Calculated properties

Ta3AsP2 [Fdd2]
functional: DFT (PBEsol)
calculated energy gap: 0.00 eV

TiNb$_5$Sb$_2$ [P$\bar{4}$m2]
functional: HSEsol
calculated energy gap: 0.00 eV

NaYS2 [I41/amd]
functional: OFR2
formation energy per atom: -2.00 eV per atom

Ti$_2$TaW$_3$ [P3m1]
functional: DFT (r2SCAN)
formation energy per atom: -0.05 eV per atom